Calculations on heavily germanium-doped AlN (P63mc, 2.78% of the aluminum replaced, 1.3×10²¹ dopant atoms/cm³) (non-SOC calculation, ordered array of neutral impurities, host at its undoped r2SCAN lattice constants) with DFT (r2SCAN) (remark: not checked against measurements) yield a calculated mean energy of the majority-spin Ge s level in the gap relative to the VBM of 3.83 eV, a calculated bottom of the Ge s in-gap level in the majority-spin channel, referenced to the valence band maximum of 3.63 eV, a calculated top of the majority-spin Ge s level in the gap above the valence band edge of 3.92 eV, an occupation of the in-gap Ge s level in the majority-spin channel of 100 % and a Ge projection of the majority-spin Ge s-like in-gap band of 34 %.